Compound & Case & Theory & Remark & Result \\
\hline
GaN & H-P pair (H$_{i}$–P$_{N}$), charge +1, Cs symmetry, local vibrational mode: the 3rd highest of 6 found about its light atoms & PBEsol at r2SCAN's lattice & the structure may be metastable in r2SCAN; may lie within the host's longitudinal optical band & harmonic frequency 736 cm^-1 \\
CH$_2$(ads) on Ir(211) & - & rev-vdW-DF2 & - & shortest C-Ir distance (adsorbate C, surface Ir) 2.06 Å; intra-adsorbate C–H bond length 1.10 Å \\